{"formula": "vanadium disulfide", "sg": "P-62c, #190", "xc": "r2SCAN+rVV10", "maximum magnetic moment on an individual atom [μB]": 0.93, "volume magnetization μ0M [T]": 0.00, "energy advantage of parallel spin alignment over the best alternative arrangement [meV per magnetic atom]": -2}
{"formula": "Hf4Ge2SbTe", "sg": "Amm2, #38", "xc": "r²SCAN", "net spin moment [Bohr magnetons per atom]": 0.00}
{"formula": "AlMg3CuTe5", "sg": "P2_1, #4", "xc": "r2SCAN+rVV10", "shear modulus G [GPa]": 16, "elastic modulus (E) [GPa]": 43}
{"formula": "Zr2CN", "sg": "I41/amd", "xc": "r²SCAN", "net spin moment [Bohr magnetons per atom]": 0.00}
{"formula": "CdNiIn6V8O32", "sg": "P2/m", "xc": "r2SCAN+U", "net spin moment [Bohr magnetons per atom]": 0.00}
{"formula": "Ta6InSi6N15", "sg": "P-62m, #189", "xc": "r²SCAN", "shear modulus G [GPa]": 57, "elastic modulus (E) [GPa]": 148}
{"formula": "In2Ni2Mn", "sg": "P-3m1, #164", "xc": "r²SCAN", "compression modulus [GPa]": 111}
{"formula": "ordered CoSb1.5As0.5", "sg": "P-1, #2", "xc": "r²SCAN", "calculated band gap Eg [eV]": 0.00}
{"formula": "AlPt2Ti2Sb", "sg": "P-4m2, #115", "xc": "r²SCAN", "calculated band gap Eg [eV]": 0.79}
{"formula": "ordered K0.5Na0.5BTeO5", "sg": "Pna2_1, #33", "xc": "r²SCAN", "cell volume per atom [A^3/atom]": 11.8}
{"formula": "Au6Cu6Y", "sg": "Immm, #71", "case": "(001) face", "xc": "r²SCAN", "surface energy γ [J/m2]": 1.15}
{"formula": "V2Ga16O29", "sg": "P321, #150", "xc": "r2SCAN+rVV10", "net spin moment [Bohr magnetons per atom]": 0.00}
{"formula": "Ti2WSi6", "sg": "C222", "xc": "r²SCAN", "ΔEf [eV per atom]": -0.47}
{"formula": "W4Zn4LaBa7O24", "sg": "P-43m, #215", "xc": "r²SCAN", "cell volume per atom [A^3/atom]": 13.3}
{"formula": "V6SiC4", "sg": "Cmcm, #63", "xc": "r²SCAN", "ΔEf [eV per atom]": -0.62}
{"formula": "AgCuAl2Te4", "sg": "I-4", "xc": "r2SCAN+rVV10", "net spin moment [Bohr magnetons per atom]": 0.00}